Calculated properties

We ran HSE06 hybrid DFT on PbHg4S5 in I4/mmm (at 1 GPa) and found that its computed band gap is 0.00 eV. We ran HSE06+D3 on C5H13Cl3N2Zn in P21 and found that its mean electron effective mass is 1.07 m_e. We ran HSE06 hybrid DFT on Y2GaAl4Si in Amm2 ((001)-plane biaxial strain: +1.5%, cell clamped out of plane) and found that its density of states within about 0.2 eV of the Fermi level is 0.199 states/eV per atom and its mean in-plane stress, positive in tension is 2.231 GPa. We ran SevenNet-l3i5+D3(BJ) (machine-learned potential) on NaBiSn2O6 in P4/mmm and found that its lowest optical phonon at the zone centre (negative if imaginary) is -132.1 cm⁻¹. We ran r2SCAN meta-GGA on CsMnNiCl6 in P312 and found that its density of states within about 0.2 eV of the Fermi level is 0.537 states/eV per atom, its spin polarisation near the Fermi level is 100 % and its largest spin moment on one atom is 3.863 μB. When C7H12Cl6N6O6 in C2 (at p = 2 GPa) is calculated with HSE06+D3(BJ), the computed smallest direct gap is 5.457 eV. When LiNaTa2Se6 in Amm2 is calculated with LAK (remark: doubtful: it includes the strain energy of another functional's geometry), the formation energy is -0.84 eV/atom. We ran DFT-LDA on Y4Ge3 in I-43d (at p = 1.5 GPa) and found that its computed band gap is 0.00 eV. When HfZrAg in I4mm is calculated with MACE-MPA-0 (machine-learned potential), the elastic constant C44 is 64.93 GPa, the Poisson's ratio (Hill average) is 0.329, the longitudinal speed of sound in a polycrystal is 4.015 km/s, the transverse speed of sound in a polycrystal is 2.025 km/s and the elastic Debye temperature is 244.8 K. When CsSnSb in P63mc is calculated with MACE-MPA-0 (machine-learned potential), the elastic constant C44 is 11.19 GPa, the Poisson's ratio (Hill average) is 0.265, the longitudinal speed of sound in a polycrystal is 2.535 km/s, the transverse speed of sound in a polycrystal is 1.433 km/s and the elastic Debye temperature is 136.9 K. We ran r2SCAN meta-GGA on Ti3NiS6 in R-3 (+3% uniaxial deformation along [1-100], cell otherwise fixed) and found that its mean distance to the nearest neighbour is 2.402 Å, its shortest distance from Ni to its first shell of neighbours is 2.382 Å and its longest distance from Ni to its first shell of neighbours is 2.408 Å. We ran DFT (PBEsol) on Ta2W3Sn in Cmmm and found that its density of states within about 0.2 eV of the Fermi level is 0.587 states/eV per atom. We ran rev-vdW-DF2 on CaAg6Ge2 in P4/mmm and found that its computed band gap is 0.00 eV. We ran SevenNet-l3i5+D3(BJ) (machine-learned potential) on C7H3F2P in P21/m (remark: doubtful: it relaxed to a cell whose proportions differ from the given one's by over 8%) and found that its volume is 12.4 Å³/atom. When Co2NiPd in P4/nmm is calculated with PET-OMat-S (machine-learned potential), the elastic constant C44 is 115.6 GPa, the Poisson's ratio (Hill average) is 0.294, the longitudinal speed of sound in a polycrystal is 5.470 km/s, the transverse speed of sound in a polycrystal is 2.953 km/s and the elastic Debye temperature is 428.1 K. When VAu2 in Immm is calculated with PBEsol+DMFT (remark: not the ground state), the largest lasting moment of a d shell in the paramagnet is 2.249 μB and the largest instantaneous moment of a d shell is 2.757 μB.